DFT results

When a Cl atom (bonded to Al; one of 2 alike) of intact adsorbed AlCl3 on HfO2(-111) (monoclinic, fluorinated, F coverage 18.3 nm⁻²) (adsorption density 0.76 nm⁻²) is calculated with r2SCAN+rVV10 (remark: the surface is metastable, as it has a lower form; a bond of the surface opens), the Cl–Al bond length is 2.07 Å and the z coordinate relative to the highest non-hydrogen atom of the slab without adsorbate is 3.1 Å. When O3 on the (101) surface of α-cristobalite SiO2 carrying 4.9 Cl atoms per nm² (molecularly adsorbed at 0.61 per nm²) is calculated with r2SCAN+rVV10 (remark: at best metastable, as a reacted form is lower in r2SCAN+rVV10), the shortest adsorbate-surface O(ads)···Cl(surf) contact (non-bonded) is 3.14 Å and the largest change in O-O bond length on adsorption is 0.006 Å.